At the r²SCAN level, Sr$_6$N$_3$ClF$_2$ (P$\bar{3}$m1, trigonal) shows a mean electron effective mass of 0.45 m_e.
At the r2SCAN+rVV10 level, InIBr2 (P-1) shows a mean electron effective mass of 0.94 m_e.
According to r2SCAN+rVV10, CaHgI₄ (P2/m) has a mean electron effective mass of 0.64 m_e.
According to r2SCAN+rVV10, Pu$_2$Br$_3$F$_2$ (C2/m, monoclinic) has a mean electron effective mass of 14.00 m_e.